Calculated properties

NiCu2Si in I-4m2, (100) surface, 5.4 Å film; MACE-MPA-0 (machine-learned potential); surface energy: 1.58 J/m2
ordered SrAs₂.₅P₀.₅ in #8; r²SCAN; density: 4.821 g/cm³; mean distance to the nearest neighbour: 2.563 Å; lattice constant a: 9.600 Å; lattice constant b: 7.665 Å; lattice constant c: 5.906 Å; β of the conventional cell: 113.0 °
Sr₂LaInTe₄ in #10, neutral Te vacancy (next to 1 In, 2 La and 3 Sr), 32-atom cell, from the pure elements; HSE (remark: doubtful: it includes the strain energy of another functional's geometry); formation energy: 4.27 eV
FeZn in #123; GGA-PBEsol; magnetic moment: 1.12 μB/atom